* trigonal HfMo2O8 (hafnium molybdate) (P-3m1, trigonal): rVV10 (remark: doubtful: it relaxed to a cell whose proportions differ from the given one's by over 8%) formation energy -2.54 eV/atom
* Al4Se3S2 (C2/m): GGA-PBEsol (remark: without LO-TO splitting) ω_max(Γ) 361 cm-1
* hexagonal SnPdLa (P-62m, hexagonal): GGA-PBEsol volume per atom 23.2 Å^3/atom
* orthorhombic InMg3Ni2Rh2 (Fmmm, orthorhombic), ε_biax = +1.5% in the (100) plane: GGA-PBEsol calculated electronic band gap 0.00 eV